{"formula": "M'-YTaO4", "xc": "DFT (r2SCAN)", "minimum distance from Ta to its nearest neighbors [Å]": 1.867, "distance from tantalum to the furthest atom in its first coordination sphere [Å]": 2.211}
{"formula": "RbKCa2Sb2", "sg": "P4mm", "xc": "optB88-vdW", "volume [Å³ per atom]": 39.5}
{"formula": "CaRu2P2", "sg": "I4/mmm", "xc": "DFT (r2SCAN)", "lowest zone-center optical phonon frequency (negative if imaginary) [1/cm]": 158.7}
{"formula": "Cu2GeS2Te", "sg": "Imm2", "case": "-2% uniaxial strain along [010]", "xc": "DFT (r2SCAN)", "unit cell dimension a [Å]": 3.938, "unit cell dimension b [Å]": 11.24, "cell parameter along the c axis [Å]": 5.604, "theoretical density [g/cm^3]": 5.243, "mean NN distance [Å]": 2.314, "minimum distance from Te to its nearest neighbors [Å]": 2.597}